Simulation summary

compound & space group & case & method & remark & result \\
\hline
In3AlAs4 & #25 & - & HSE06 hybrid DFT & - & atomic volume 26.9 Å^3/atom \\
Ca3AlO & #221 & lattice parameters set to Ca3InO values & r2SCAN+rVV10 & - & near-Fermi-level density of states (DOS, window half-width ≈ 0.2 eV) 0.649 states/eV per atom \\
Ta3Mo2Rh & P4/mmm & - & rev-vdW-DF2 & - & formation energy -0.29 eV atom⁻¹ \\
VSe & #194 & [0001] axis strained uniaxially by -2% & DFT (PBEsol) & not the ground state & frequency of the lowest Γ-point optical mode (negative values denote imaginary frequencies) 146.6 cm⁻¹ \\
BiSb3SeTe5 & Pm & on the lattice of InSb3SeTe5 & r2SCAN+D3(BJ) & - & calculated E_gap 0.22 eV \\
Pt3Pd3Ge2Si & #38 & - & DFT (PBEsol) & - & near-Fermi-level density of states (DOS, window half-width ≈ 0.2 eV) 0.257 states/eV per atom; G_Hill 52.76 GPa; modulus of elasticity (Hill average) 145.8 GPa; Poisson's ratio ν_H in the Hill approximation 0.382; polycrystalline longitudinal sound velocity 4.507 km/s; transverse wave speed c_T in a polycrystalline solid 1.970 km/s \\
ZnHfO3 & #161 & - & MACE-MPA-0 (machine-learned potential) & doubtful & atomic volume 12.1 Å^3/atom \\
AlPOSe3 & #1 & - & r2SCAN+D3(BJ) & doubtful & electron effective mass 0.81 m_0 \\
AgCd2GaTe4 & I-42m & +0.5% biaxial strain in the (001) plane & DD-r2SCANH & - & calculated E_gap 1.51 eV \\
Sc4As3S & #65 & - & HISS & - & atomic volume 19.6 Å^3/atom \\
FeC4O4 & #72 & lattice parameters set to RuC4O4 values & PBEsol+DMFT & - & largest long-lived d-shell local moment in the paramagnetic state 0.055 Bohr magnetons; largest instantaneous d-shell magnetic moment 1.511 Bohr magnetons \\
MgScGa2 & #123 & - & DFT-LDA & - & formation energy -0.52 eV atom⁻¹ \\